Within DFT-r2SCAN, Ni diffusing by the vacancy mechanism in hexagonal niobium diboride (NbB2) in P6/mmm (substitutional on the Nb site, paired with V_Nb) is found to have a Bader charge of Ni (at the transition state) of 0.09 e, a magnetic moment of Ni (at the transition state) of 0 μB, a relaxation volume (at the transition state) of -0.5 Å³, a shortest Ni-B distance (at the transition state) of 2.05 Å and a shortest Ni-Nb distance (at the transition state) of 2.56 Å.

A surface Ni atom (bonded to H and 9 Ni, and to Si of the adsorbate; 0.1 Å above the adsorbate-free surface's top heavy atom; one of 3 alike) beside the adsorbed product of the step SiH4 → SiH3* + H* on clean Ni(111) (surface coverage 1.20 nm⁻²) was studied in r2SCAN on r2SCAN+rVV10 geometries (remark: the product may have lower forms), where its Bader charge of Ni (ground state) equals -0.09 e, its Bader charge of Ni (with the core hole, counting its charge) equals 0.13 e, its local spin moment of Ni (ground state) equals 0.44 μB, its local spin moment of Ni (with the core hole) equals -0.03 μB and its range of the initial-state Ni 2p3/2 shifts over the like atoms (highest less lowest) equals 0.16 eV.

Within DFT-r2SCAN, a Ni(Nb) center in hexagonal niobium nitride (NbN) in P-6m2 is found to have a Bader charge of Ni of 0.38 e, a magnetic moment of Ni of 0 μB, a relaxation volume of -3.1 Å³, a shortest Ni-N distance of 2.13 Å and a shortest Ni-Nb distance of 2.57 Å.

Within DFT-r2SCAN, an extra Ni atom in organosilicate glass (SiCOH) with one methyl group to each Si (charge 0, mean over cells) (remark: the glass is a bond-switching model) is found to have a Bader charge of Ni (at the start of migration) of 0.13 e, a net spin moment (at the start of migration) of 0.0 μB, a distance from Ni to its nearest atom (at the start of migration) of 1.72 Å and a strain energy of the glass (at the start of migration) of 3.99 eV.